{"compound": "C13H18N2O3", "space_group": "P2_1", "method": "r2SCAN+rVV10", "theoretical E_g^dir [eV]": 2.91}
{"compound": "germanium ditelluride (GeTe2)", "space_group": "I-42d", "experiment": "GeTe2 (amorphous): optical gap 0.85 eV (film, as-deposited, 100 nm thick, Tauc plot)", "method": "HSE06", "theoretical E_g^dir [eV]": 1.60, "theoretical E_g (with SOC) [eV]": 0.58, "theoretical lowest direct energy gap with spin–orbit effects [eV]": 1.26}
{"compound": "In2GeIBrCl2", "space_group": "I4mm", "method": "HSE06", "theoretical E_g^dir [eV]": 1.91, "theoretical E_g (with SOC) [eV]": 1.85, "theoretical lowest direct energy gap with spin–orbit effects [eV]": 1.85}
{"compound": "C4H10CdN6OS2", "space_group": "P2/c", "method": "HSE06", "theoretical E_g^dir [eV]": 5.05, "theoretical E_g (with SOC) [eV]": 4.88}
{"compound": "C14H16N2O6Zn", "space_group": "P-1", "method": "HSE06", "theoretical E_g^dir [eV]": 4.39, "theoretical E_g (with SOC) [eV]": 4.34}
{"compound": "C8H5Mn2NO8", "space_group": "P-1", "method": "HSE06", "theoretical E_g^dir [eV]": 2.29}
{"compound": "KNaPaTe3", "space_group": "P21/m", "method": "HSE06", "theoretical E_g^dir [eV]": 1.95}
{"compound": "barium chloride phosphate (Ba5(PO4)3Cl)", "space_group": "P6_3/m", "method": "r2SCAN", "theoretical E_g^dir [eV]": 5.91}